Calculated properties

Formula & Symmetry & System & Theory & Remark & Result \\
\hline
the aqueous cleavage of the Sc-N bond of Sc(OH)F(H2O)-NHSc(OH)2(H2O) (a cluster model of ScN) by H3PO4 & - & 3 further explicit waters, etchant at 1 mol/L, an alternative to the lowest path found, a path on which the metal first binds the new group & ωB97M-V/SMD//B3LYP-D4 & this method missed its lab check; the metal has fewer neighbors than in many solids, so may react far more easily than its film; the metal may hold too few waters; ωB97M-V's barriers on metals are below measured ones; forms with a further bridge, which can be much lower, were left out & Gibbs free energy barrier at 25 °C (largest rise from the reactants or any preceding minimum) 61.9 kJ mol⁻¹ \\
polar orthorhombic (Pca21) ZrO₂ with S on 1.56% of the anion sites & - & zero stress, Zr₃₂O₆₃S supercell, homogeneous switching via Pbcm with O atoms crossing the cation planes & r2SCAN & not checked against measurements & ΔEsw (switching barrier) 124.1 meV per formula unit; end-point energy difference of the switching path (final minus initial) at fixed dopant arrangement 0.1 meV per formula unit; Ps = ΔP/2 along the c axis 64.7 μC cm⁻² \\
gaseous IrCl(NH2) & - & name: amidochloroiridium & binary-encounter-Bethe (BEB) theory on G0W0 levels//ωB97X-D3(BJ) & not checked against measurements; a ground state's spin is unsure & peak value of the total electron ionisation cross-section Q_ion 13.4 Å²; electron energy at which the ionization cross section peaks 70 eV \\
the gas-phase protolysis In(CH3)I2 + HI → InI3 + CH4 & - & - & ωB97M-V//ωB97X-D3(BJ) & this method missed its lab check on activation energies & singlet TS enthalpy relative to isolated reactants (T = 298 K) 53.5 kJ mol⁻¹ \\
Ta2AlC & P63/mmc & Mn on C's site & r2SCAN & - & Mn Bader charge -0.59 e; local magnetic moment on Mn 0 μB; relaxation volume ΔV_rel 9.8 Å^3; minimum Mn-Ta distance 2.22 Å; minimum Mn-C distance 2.26 Å \\
InGaZnO₄ quenched into the amorphous state at 3 K ps⁻¹ & - & Zn atom (with a share of the trapped electrons; neighbours O at 1.94, 2.08 and 2.32 Å; H at 1.75 Å; nearest metal Ga at 2.53 Å; 1.33 Å from the defect) at an O vacancy holding one H (charge -1; as H on metal; the missing O was bonded to 1 In, 1 Ga and 2 Zn; nearest metals Zn at 1.3 Å, Ga at 1.9 Å, Zn at 1.9 Å, In at 2.6 Å and Ga at 3.2 Å) & HSE06 on r2SCAN geometries & such values missed their lab check; a learned potential made the glass; it may ionize in a larger cell; metals trap two of the electrons, and in HSE06 such forms are almost never as stable as charge +1 & ⁶⁷Zn quadrupolar coupling constant C_Q -24.9 MHz; quadrupole asymmetry parameter η 0.32 \\
amorphous Al₂O₃ on single-layer MoS₂ & - & Al atom (bonded to 4 O at 1.81 to 1.85 Å and 1 F at 2.04 Å; bonded to the added F; 3.0 Å into the amorphous Al2O3 from the interface) at an O dangling bond (backed by two Al) with F in place of the O (charge 0; 2.0 Å into the amorphous Al2O3 from the interface) in a stack & PBEsol ΔSCF on HSE06+D3(BJ) geometries & atoms' shifts narrowly missed their lab check; one small model of the interface; the frozen core made Al's shifts 12% off in test molecules & ΔBE (Al 2p, same atom, with defect minus without) 0.26 eV; initial-state term of ΔEB(Al 2p) relative to the same atom in the defect-free model 0.21 eV; final-state contribution to the Al 2p core-level shift relative to the same atom without the defect 0.05 eV \\
otherwise clean 2×2 reconstruction of the InP(111)A face & - & reaction C(CH3)3* → H* + CH2C(CH3)2(g) (β-hydride elimination; the group's β H atom goes to the In atom that bore the alkyl) at two bonded surface atoms (In-C(CH3)3 and bare P), 1.80 nm² supercell & rev-vdW-DF2//r2SCAN+rVV10 & not checked against measurements; its electronic state is in doubt & reaction energy ΔE before by-product desorption, products adsorbed 0.57 eV; desorption energy of the gaseous product 0.60 eV \\